PET-MAD (a learned potential) run on Si diffusion via Si⁰-Si⁺-O at the -1.0%-strained SiO2/Si(111) interface (model A, entry 19, d(Si-Si) = 2.30 Å, ∠Si-O-Si = 135°) finished: defect formation energy E_form, taking the atom in crystalline silicon as the reference = 2.90 eV, E_mig = 0.843 eV